## germanium dangling bond with two Ge neighbors and one O neighbor, near the interface between Ge(001) and GeO<sub>2</sub>, 0.9 Å into the Ge from interface 1, total charge 0, reaction: Ge-H + NH3 → Ge-NH2 + H2
HISS results
remark: one path at one site in one model; the bonds that change differ from those named; an end point may not be fully relaxed; may include a change elsewhere in the stack; the path dips below its start; not checked against measurements
ΔE<sub>IS</sub> relative to a lone neutral passivated DB and NH<sub>3</sub> gas: 0.69 eV